Si0.5Ge0.5(100)-(2×1), with one Cl on each dimer atom, one impact of a neutral 50 eV Ar atom, incident along the normal, on a line that passes 1.58 Å from Cl 1.9 Å above the top and 1.82 Å from Si 2.5 Å below the top, slab at 0 K, at the moment of the greatest force on the projectile
functional: PBEsol on r2SCAN geometries
remark: not checked against measurements; one trajectory, not a mean
potential energy (relative to the slab at rest and the projectile far away): 26.11 eV

graphite(0001), one impact of a neutral 80 eV Ar atom, incident along the normal, aimed at a point 0.1 Å from the middle of the widest gap between the top atoms, on a line that passes 1.32 Å from C at the top and 1.36 Å from C at the top, slab at 0 K, at the moment of the greatest force on the projectile
functional: RPBE on r2SCAN geometries
remark: not checked against measurements; one trajectory, not a mean
potential energy (relative to the slab at rest and the projectile far away): 28.30 eV

amorphous Si3N4 with NH2 and NH (rearranged configuration), one impact of a neutral 50 eV Ar atom, 0° incidence, line of flight 1.32 Å from N located 3.1 Å under the top and 1.86 Å from N located 2.8 Å under the top, surface temperature 0 K, at the frame of greatest force on the projectile
functional: r2SCAN+rVV10 on r2SCAN geometries
remark: not checked against measurements; one trajectory, not a mean; a learned potential made the glass
potential energy (relative to the slab at rest and the projectile far away): 25.58 eV

α-cristobalite SiO2 (101) with 4.9 Q3 silanols/nm², after 2.5 HCl/nm² was added, one impact of a neutral 25 eV Ar atom, incident along the normal, aimed at a point 0.1 Å from the highest Si atom, on a line that passes 1.16 Å from H 0.5 Å above the top and 0.81 Å from O 0.1 Å below the top, slab at 0 K, at the moment of the greatest force on the projectile
functional: r2SCAN+rVV10 on r2SCAN geometries
remark: not checked against measurements; one trajectory, not a mean
potential energy (relative to the slab at rest and the projectile far away): 6.96 eV